Computed values

## Li₅Ba₂As₃ (#36)
r²SCAN results
⟨V_Bader⟩(Li): 4.1 Å^3
⟨V_Bader⟩(Ba): 31.4 Å^3
⟨V_Bader⟩(As): 51.5 Å^3

## Rb₄CaPu₃O₁₂ (#229)
r²SCAN results
Pu-projected spin moment magnitude from a calculation with spin-orbit coupling: 1.81 Bohr magnetons
total ms (with SOC): 5.65 μB per formula unit